Calculated properties

r²SCAN+rVV10 predicts that a shorted capacitor of polar (Pca21) ZrO2 (111) between Ru(0001) electrodes (6 cation planes thick, hcp Ru strained to fit the film, abrupt single-domain model, polarization counted from cubic fluorite, polarized from bottom to top, with one O vacancy just above cation plane 4 from the bottom (by its place in the cubic fluorite), on a site that is fourfold in the bulk, one per 46 Å², neutral cell, planes counted from the interface that the polarization points away from) (remark: not checked against measurements) has a band shift due to the defect at cation plane 1, relative to EF of -0.01 eV, a band shift due to the defect at cation plane 2, relative to EF of -0.05 eV, a band shift due to the defect at cation plane 3, relative to EF of -0.11 eV, a band shift due to the defect at cation plane 4, relative to EF of 0.11 eV, a band shift due to the defect at cation plane 5, relative to EF of -0.08 eV and a band shift due to the defect at cation plane 6, relative to EF of -0.02 eV. r²SCAN+rVV10 predicts that a shorted capacitor of polar (Pca21) HfO2 (111) between Ru(0001) electrodes (6 cation planes thick, hcp Ru strained to fit the film, abrupt single-domain model, polarization counted from cubic fluorite, polarized from bottom to top, with one O vacancy just under cation plane 6 from the bottom (by its place in the cubic fluorite), on a site that is fourfold in the bulk, one per 45 Å², neutral cell, planes counted from the interface that the polarization points away from) (remark: not checked against measurements; the vacancy moved to another sort of site, and these values are for that one) has a band shift due to the defect at cation plane 1, relative to EF of -0.01 eV, a band shift due to the defect at cation plane 2, relative to EF of -0.03 eV, a band shift due to the defect at cation plane 3, relative to EF of -0.04 eV, a band shift due to the defect at cation plane 4, relative to EF of -0.05 eV, a band shift due to the defect at cation plane 5, relative to EF of -0.10 eV and a band shift due to the defect at cation plane 6, relative to EF of 0.07 eV. r²SCAN+rVV10 gives the IrO₂/o-HfO₂/IrO₂ stack in short circuit ((001)-oriented Pca2_1 film, O-terminated (100) electrodes) (8 cation planes thick, rutile IrO2 strained to fit the film, abrupt single-domain model, polarization counted from cubic fluorite, polarized from bottom to top, with one O moved from the film's outermost layer into the electrode at the top interface, one per 79 Å², neutral cell, planes counted from the interface that the polarization points away from) (remark: not checked against measurements; the electrode is strained by up to 5.1%; the film became distorted at an interface) a band shift due to the defect at cation plane 1, relative to EF of 0.03 eV, a band shift due to the defect at cation plane 2, relative to EF of 0.03 eV, a band shift due to the defect at cation plane 3, relative to EF of 0.05 eV, a band shift due to the defect at cation plane 4, relative to EF of 0.06 eV, a band shift due to the defect at cation plane 5, relative to EF of 0.07 eV and a band shift due to the defect at cation plane 6, relative to EF of 0.09 eV.